Simulation summary

monoclinic ZrO2 (space group P21/c), Ga on Zr's site next to interstitial F, charge -1, spin 1/2, about C1 symmetry, nucleus: F with 3 Zr at 2.15 to 2.68 Å and 3 O at 2.38 to 2.45 Å, part of the defect, 2.38 Å from the atom with the most spin by DD-PBE0 on HSE06 geometries (remark: this charge is never the stable one) → ¹⁹F isotropic hfc constant -6.82 MHz, ¹⁹F axial hyperfine parameter (A∥ − a_iso)/2 -3.06 MHz, integrated spin magnetization in the atom's Voronoi volume 0.000 electrons
corundum (aluminum(III) oxide), complex formed by F incorporated on the O sublattice and F incorporated on the O sublattice (F_O–F_O), charge -1, spin 1/2, about C1 symmetry, nucleus: F with 3 Al at 1.83 to 2.11 Å and 1 F at 2.06 Å, part of the defect, 3.01 Å from the atom with the most spin by r2SCAN on HSE06 geometries (remark: this charge is never the stable one; in a test radical the isotropic part was over 25% off the all-electron value) → ¹⁹F isotropic hfc constant -1.49 MHz, ¹⁹F axial hyperfine parameter (A∥ − a_iso)/2 0.92 MHz